Calculated properties

* D019 InTi3 (space group #194): PET-OMAD-S (machine-learned potential) (remark: without LO-TO splitting) highest Γ-point phonon frequency 252 cm-1
* Ga2GdIr2 (space group #139), uniaxial ε_[001] = +2%, ε⊥ = 0: HSE06 net spin moment 1.44 Bohr magnetons per atom